We ran r2SCAN+rVV10 on the fcc Pt(110)/orthorhombic Pt3Ge2(101) interface, fit 3 and found that its work of separation is 3.44 J/m², its shortest distance across is 2.30 Å and its contact potential is 0.546 eV.